DFT results

Crystal	System	Functional	Remark	Calculated mean energy of the majority-spin Si p level in the gap relative to the VBM [eV]	Calculated majority-spin Si p in-gap band minimum relative to the VBM [eV]	Calculated maximum energy of the majority-spin Si p-derived gap states above the VBM [eV]	Fractional occupation of the in-gap Si p level in the majority spin channel [%]	Si character of the majority-spin Si p level in the band gap [%]
c-BN:Si (F-43m) with Si_N on 1.56% of N sites, 1.3×10²¹ cm⁻³	periodic array of neutral dopants, at the undoped r2SCAN lattice, site symmetry 3m, no spin-orbit coupling	DFT-r2SCAN	not checked against measurements; another form is close in energy, and other methods may prefer it	1.60	1.45	1.78	100	26